Computed values

r²SCAN+rVV10 run on CH3NH3SnCl3 (Pm) finished: formation energy = -0.67 eV per atom
rev-vdW-DF2 run on PbBi4Te7 (P-3m1) finished: formation energy = -0.25 eV per atom [expt.: formation enthalpy -253 kJ/mol (298 K)]
r²SCAN+rVV10 run on Ba2 Na5 O1 (P-3m1) finished: crystal density = 2.31 g/cm³, decomposition energy ΔEd (compound minus competing phases) = 77 meV per atom, E_coh = 2.26 eV per atom, total DOS at the Fermi energy = 0.61 per eV per atom
r2SCAN run on S3 Sn1 Tl4 (I4cm) finished: formation energy = -0.40 eV per atom
r²SCAN, averaged at 300 K run on Br14 Ca5 Ge5 H2 (P3m1) finished: direction-averaged hole mass = 0.66 m0
r2SCAN run on YbAuTl (P-62m) finished: formation energy = -0.64 eV per atom
PBEsol run on Li2 P1 Pt1 (R3m) finished: electrical resistivity at 300 K = 19.3 μΩ·cm
mBJ run on N2 S3 Y4 (R-3m) finished: calculated TB-mBJ bandgap = 0.00 eV
Boltzmann equation in PET-MAD, on a structure that the potential relaxed and DFT didn't run on Be1 Br1 Cl3 Li2 (R-3), temperature: 300 finished: average phonon thermal conductivity at room temperature from Boltzmann transport with an ML potential = 0.44 W/(m·K), BTE-calculated κ_latt in the direction of easiest heat flow at room temperature (ML interatomic potential) = 0.52 W/(m·K), lowest directional lattice thermal conductivity at room temperature from the Boltzmann transport equation with a machine-learning interatomic potential = 0.39 W/(m·K), κph anisotropy ratio (max/min, 300 K, MLFF + BTE) = 1.33, average lattice thermal conductivity without isotope scattering at room temperature from the Boltzmann transport equation with a machine-learned interatomic potential = 0.44 W/(m·K), mode-averaged relative phonon linewidth ⟨Γ/ω⟩ (MLFF + BTE, 300 K) = 7.3 %
PBEsol run on Rh1 Ru1 Zr2 (Fm-3m) finished: ωln = 13.3 meV, clean-limit London penetration depth = 49 nm, clean-limit coherence length = 148 nm, Fermi-surface variation of the superconducting energy gap Δ = 79 %, electron–phonon coupling constant times mean square phonon energy = 144 meV²
PBEsol run on Bi1 Ca1 Tl2 (Fm-3m), wavelength: 300, thickness: 10 finished: minimum plasma energy over polarizations = 5.60 eV, intermediate-to-maximum principal plasma frequency ratio = 1, reflectivity R(λ = 300 nm) = 67 %, localized surface plasmon resonance quality factor −ε1/ε2 at 300 nm = 1.28, L* value = 86, a* (CIE 1976 L*a*b*) = 2
HSE06 run on O6 Sb1 Sc1 Sr2 (Fm-3m) finished: calculated band gap = 5.91 eV